formula; symmetry; case; method; result
Ni7Ag2; P-62m; -; BLYP; "near-Fermi-level density of states (DOS, window half-width ≈ 0.2 eV) 1.700 states/eV per atom; spin polarization near the Fermi level -80.65 %; largest local spin magnetic moment μ_spin 0.734 μ_B"
ZrAu4; I4/m; +2% biaxial strain in the (001) plane; DFT (LDA); near-Fermi-level density of states (DOS, window half-width ≈ 0.2 eV) 0.361 states/eV per atom
RhPtAl2; Fm-3m; -; rSCAN; "near-Fermi-level density of states (DOS, window half-width ≈ 0.2 eV) 0.615 states/eV per atom; average Fermi velocity 5.154 10⁵ m/s"
Ti2TaCu6; P6/mmm; -; DFT (LDA); near-Fermi-level density of states (DOS, window half-width ≈ 0.2 eV) 0.512 states/eV per atom
ordered MnCo2Si0.5Ge0.5; P4/mmm; -; DFT-HSE06; "near-Fermi-level density of states (DOS, window half-width ≈ 0.2 eV) 0.240 states/eV per atom; spin polarization near the Fermi level 36.55 %; largest local spin magnetic moment μ_spin 3.570 μ_B"
Li3MgO; Pm-3m; -; DFT-r2SCAN; near-Fermi-level density of states (DOS, window half-width ≈ 0.2 eV) 0.441 states/eV per atom
AuSi4P2; C2/m; -; optB88-vdW; near-Fermi-level density of states (DOS, window half-width ≈ 0.2 eV) 0.267 states/eV per atom
Sc3AsSeS; Imm2; -0.5% equibiaxial strain in (001); DFT-PBEsol; "near-Fermi-level density of states (DOS, window half-width ≈ 0.2 eV) 0.440 states/eV per atom; energy difference ΔE with respect to the unstrained lattice 0.516 meV atom⁻¹; avg. in-plane stress (+ = tension) -0.957 GPa"